Simulation summary

Task: estimate the r²SCAN+rVV10 result for AgCl6CuRe (R3).
Answer: incompressibility 36 GPa

Q: What does r2SCAN give for Cu3KNa4Pt7 (C2/m)?
A: The theoretical energy band gap is 0.0 eV.

Task: estimate the r2SCAN result for the (010) surface plane of Si3W (Cmcm).
Answer: workfunction 5.3 eV

Task: estimate the r2SCAN result for NiAs-type BiNi (P6_3/mmc).
Answer: shear modulus G 42 GPa and elastic modulus (E) 110 GPa

Task: estimate the HSE06 result for Bi2O5Sr2 (P2_1/m).
Answer: theoretical energy band gap 3.3 eV

Q: What does r2SCAN give for the (10-10) surface plane of AgBa3O9Ru2 (P6_3/mmc)?
A: The surface energy γ is 0.7 J m-2.

Task: estimate the r2SCAN result for the (10-1) surface plane of monoclinic O4SiSr2.
Answer: surface energy γ 0.9 J m-2

Q: What does r²SCAN+D4 give for the (102) surface plane of Cl4SSc4Se3 (P2_1/m)?
A: The surface energy γ is 0.2 J m-2.

Task: estimate the HSE06 result for CuMg8Zn6AlSe16 (I-42m).
Answer: theoretical energy band gap 2.2 eV

Task: estimate the r2SCAN result for the (0001) surface of Pd2V5Mo2N6 (P3m1).
Answer: H2 adsorption energy ΔE_ads in the molecular state from r2SCAN -0.16 eV

Experimentally, BeSiN2 (Pna21) has a density of 3.24 g/cm³ (298 K, X-ray).
Task: estimate the r2SCAN result for orthorhombic BeSiN2 (Pna21).
Answer: ρ 3.24 g/cc, E_hull (compound itself excluded from the hull) -145 meV/atom and cohesive energy Ec 5.90 eV per atom

Q: What does r2SCAN give for the (011) surface plane of Ca2NiO6Te (P2_1/c)?
A: The ionization potential (IP) is 5.1 eV.